Simulation summary

rev-vdW-DF2 predicts that the TS geometry for migration of atomic boron into W(110) (1.8 B atoms per nm², between the lowest-energy site up to 2.15 Å below the surface and the lowest-energy site 2.15–4.3 Å below it) has a perpendicular height of boron measured from the outermost atoms of the clean surface of -2.69 Å, a B–W nearest-neighbour distance of 2.05 Å and a Bader charge on B of -0.84 e.